Simulation summary

formula  space group  functional  remark  Mg2Si–Mg2Sn mixing energy (Fm-3m endmembers as reference) [meV per atom]
Mg4SnSi  P4/mmm  HSE06  doubtful: it includes the strain energy of another functional's geometry  20.33